Computed values

DFT-PBEsol predicts that vanadium at an interstitial site in c-Si (q = +2, 3 unpaired spins) has an interatomic separation r(V-Si) for the 4 Si atoms closest to V of 2.45 Å, a spring constant along the V–Si axis for each of the 4 nearest Si atoms of 4.7 eV/Å², a d(V–Si) for the 5th–10th nearest Si atoms of 2.74 Å and a k_stretch(V–Si) for the 5th–10th nearest Si of 2.0 eV/Å².
DFT-PBEsol gives a vanadium atom occupying a C lattice site in 4H-SiC (4H, C k site, +3 charge state, off-center V, resembling a vacancy–interstitial pair) (remark: from a small supercell, whose images affect the defect strongly) an interatomic distance between V and the 7th nearest of the silicon atoms neighboring it or its starting position of 3.46 Å and a V–Si stretching force constant for the 7th nearest Si among the neighbors of V and of its initial site of -1.5 eV/Å².